{"formula": "hydroxylated (0001) surface of wurtzite ZnO with 5.6 bridging OH groups per nm²", "case": "surface Zn atom (bonded to 4 O; 1.3 Å below the adsorbate-free surface's top heavy atom) beside intact adsorbed SiH4, θ = 0.92 nm⁻²", "xc": "r2SCAN ΔSCF on r2SCAN+rVV10 geometries", "remark": "its lab check passed, but had no case like this; the slab has an unscreened polarization field; at best metastable, as a reacted form is lower; a bond of the surface opens", "Zn 2p3/2 final-state shift vs. the substrate line [eV]": 0.20}